WNbP2Cl2 in P-6m2, #187
functional: DFT (LDA)
remark: doubtful: it includes the strain energy of another functional's geometry
ΔH_f: -0.19 eV atom⁻¹